[DFT (PBEsol)] Zr2Ir2BiSb in P-4m2 (remark: doubtful): low-frequency dielectric constant = 23.9
[PET-MAD-S 1.6 (machine-learned potential)] CsLiSnBr4Cl2 in C2: lowest zone-centre optic mode frequency (negative when imaginary) = 28.95 cm⁻¹
[DFT (PBEsol)] Cd3ZnSe4 in Amm2, +1.2% shear strain between [010] and [100]: calculated band gap = 0.53 eV
[r2SCAN meta-GGA] ordered In0.8Ga0.2Sb in Imm2: lowest zone-centre optic mode frequency (negative when imaginary) = 37.74 cm⁻¹
[HSE06 hybrid DFT] ordered TaMo0.5W0.5C in P3m1 (remark: doubtful: it includes the strain energy of another functional's geometry): formation enthalpy = -0.41 eV/atom
[MACE-MPA-0 (machine-learned potential)] WRu3 in Pmmn: lowest zone-centre optic mode frequency (negative when imaginary) = 82.10 cm⁻¹
[DFT (PBEsol)] Mg2SiTeSe3 in Cm: transverse sound velocity v_t of the polycrystalline aggregate = 1.660 km/s, θ_D from elastic constants = 182.2 K
[HSE06 hybrid DFT] Ga2AlAsSb2 in I-4m2: V/N = 21.6 Å3/atom
[LDA (VWN)] NbRuSi in P-6m2, biaxial ε_∥ = +3%, (10-10) plane: N(E) within ~0.2 eV of E_F = 0.592 states/eV per atom, average band velocity magnitude at E_F = 4.776 10⁵ m/s
[r2SCAN meta-GGA] LaScSe2 in R3m, in the YScSe2 lattice (remark: doubtful): ħω_p,ab = 2.622 eV, c-axis unscreened plasma energy = 1.903 eV
[DFT-LDA] ordered CdGe0.5Si0.5As2 in I-4, at 6 GPa (remark: without LO-TO splitting): highest optical phonon frequency at Γ = 417 cm⁻¹
[PET-OMAD-S (machine-learned potential)] CdSiN2 in R-3m: V/N = 15.4 Å3/atom